HSE06 hybrid DFT predicts that a complex of selenium replacing arsenic and a vacancy on the gallium sublattice (Se_As–V_Ga) in GaAs (gallium arsenide) (charge 0, spin 1, about Cs symmetry, nucleus: As with 4 Ga at 2.45 to 2.47 Å, 4.06 Å from the atom with the most spin, mean of 2 alike) (remark: the ground state is unsure) has a ⁷⁵As NQCC of 10.8 MHz, a ηQ of 0.77, a ∫(ρ↑ − ρ↓) dV over the atom's Voronoi cell of 0.041 electrons, a spin-up minus spin-down s occupation in the atom's PAW sphere of 0.001 electrons and a p-projected spin magnetization within the atom's PAW sphere of 0.024 electrons.